Compound  Symmetry  System  Functional  m_e* [m₀]
Ge3SiO8  Immm  -3.6% uniaxial strain along [100], other dimensions held  LDA  0.36
cubic NaCs2SbCl6  -  -  PBEsol  0.55